DFT results

Pt3GeSe5 (P-1, triclinic)
functional: r2SCAN+rVV10
net magnetic moment μ: 0.00 μ_B/atom

As4Te4 (P21/c)
functional: r2SCAN
D_calc: 5.16 g/cm³
formation energy with respect to competing phases: 43 meV/atom
E_coh: 2.53 eV atom⁻¹

MoN2 (P6_3/mmc, hexagonal)
functional: r2SCAN
shear modulus of elasticity: 217 GPa
Young's modulus: 540 GPa

Ti3C (P6_3/mmc, hexagonal)
functional: r2SCAN
remark: the magnetic order is undecided
maximum magnetic moment on an individual atom: 0.35 μ_B
energetic preference for ferromagnetism over the lowest-lying alternative ordering: -1 meV per magnetic atom